Simulation summary

Tl2HSBr [P2_1/m]
functional: GGA-PBEsol
hole effective mass (harmonic mean over directions): 0.438 mₑ
Hill shear modulus: 5.80 GPa
VRH-averaged elastic modulus E: 15.73 GPa
Poisson's ratio (Voigt–Reuss–Hill average): 0.357
polycrystalline longitudinal sound velocity: 1.951 km s⁻¹

ordered CrAl0.5In0.5Se3 [Cm]
functional: rev-vdW-DF2
hole effective mass (harmonic mean over directions): 0.518 mₑ
maximum site-projected spin moment: 2.967 μ_B
mixing energy relative to CrAlSe3 and CrInSe3 in the Cmc21 structure: 9.455 meV atom⁻¹

zirconium(IV) fluoride [Ccce]
functional: r2SCAN+D3(BJ)
remark: doubtful
hole effective mass (harmonic mean over directions): 2.841 mₑ

AlPSe3 [R3], sheet, 2 layers
functional: LDA
hole effective mass (harmonic mean over directions): 0.349 mₑ

ordered MgBr0.5I1.5 [Pm], ultrathin sheet, 1-layer
functional: LDA
hole effective mass (harmonic mean over directions): 0.474 mₑ

ordered MgZn2In0.5Ga1.5O6 [Pm]
functional: GGA-PBEsol
hole effective mass (harmonic mean over directions): 0.854 mₑ
mixing energy relative to MgZn2In2O6 and MgZn2Ga2O6 in the R3m structure: 43.51 meV atom⁻¹

Y2CI2 [P-3m1], ultrathin sheet, 2L
functional: MS1
hole effective mass (harmonic mean over directions): 0.377 mₑ

Ca2HgBr6 [C2/m]
functional: GLLB-SC
remark: doubtful
hole effective mass (harmonic mean over directions): 1.263 mₑ

CsInBr2 [C2/c]
functional: GGA-PBEsol
hole effective mass (harmonic mean over directions): 0.682 mₑ

LaCuO3 [Ama2]
functional: r2SCAN+rVV10
hole effective mass (harmonic mean over directions): 4.918 mₑ

InSbTe3 [Pnma], ultrathin sheet, 1-layer
functional: rVV10
hole effective mass (harmonic mean over directions): 0.334 mₑ

BaCaCdPAs [Cmc2_1]
functional: MS0
hole effective mass (harmonic mean over directions): 0.351 mₑ

ordered K0.8Na0.2At [R-3m]
functional: GGA-PBEsol
hole effective mass (harmonic mean over directions): 0.829 mₑ
Hill shear modulus: 5.63 GPa
VRH-averaged elastic modulus E: 14.58 GPa
elastic tensor component C11: 18.52 GPa
elastic tensor component C12: 6.97 GPa

MgZn3Cd2S2Se4 [Cm]
functional: GGA-PBEsol
hole effective mass (harmonic mean over directions): 0.307 mₑ
mixing energy relative to MgZn5S2Se4 and MgCd5S2Se4 in the Cm structure: 9.251 meV atom⁻¹

H4Hg2N2BrCl [Pmm2]
functional: SG4
remark: doubtful
hole effective mass (harmonic mean over directions): 0.822 mₑ

PdTl2Br2Cl4 [I4/mmm]
functional: SG4
hole effective mass (harmonic mean over directions): 1.077 mₑ

Pb2CdS2Se [P1]
functional: r²SCAN
remark: doubtful
hole effective mass (harmonic mean over directions): 0.526 mₑ

ordered AlTeBr0.25Cl0.25I0.5 [P1]
functional: HSE06+D3
hole effective mass (harmonic mean over directions): 0.642 mₑ
mixing energy relative to Al2Te2ClI and Al2Te2BrI in the Cm structure: 0.132 meV atom⁻¹

ordered CdAl0.25Ga0.75AsS [R3m]
functional: r²SCAN
hole effective mass (harmonic mean over directions): 0.184 mₑ
mixing energy relative to CdGaAsS and CdAlAsS in the R3m structure: 0.649 meV atom⁻¹

Ag2CuTaTe4 [P-42m]
functional: GGA-PBEsol
hole effective mass (harmonic mean over directions): 0.499 mₑ
Hill shear modulus: 14.19 GPa
VRH-averaged elastic modulus E: 36.00 GPa
elastic tensor component C11: 49.45 GPa
elastic tensor component C12: 12.62 GPa
elastic tensor component C13: 14.30 GPa

SrSnS2 [P21/m]
functional: r²SCAN
hole effective mass (harmonic mean over directions): 0.618 mₑ
Hill shear modulus: 20.75 GPa
VRH-averaged elastic modulus E: 53.56 GPa
Poisson's ratio (Voigt–Reuss–Hill average): 0.290
polycrystalline longitudinal sound velocity: 4.093 km s⁻¹

In3GaAl2P6 [C222]
functional: GGA-PBEsol
hole effective mass (harmonic mean over directions): 0.223 mₑ
median optical transition energy: 4.195 eV

HgPF6Br [P1], sheet, 1 layer
functional: HSE12+SOC
remark: doubtful
hole effective mass (harmonic mean over directions): 0.986 mₑ

BaRa2Al3Si3H3 [R3]
functional: r²SCAN
hole effective mass (harmonic mean over directions): 1.198 mₑ
median optical transition energy: 3.084 eV
mixing energy relative to RaAlSiH and BaAlSiH in the P3m1 structure: 2.039 meV atom⁻¹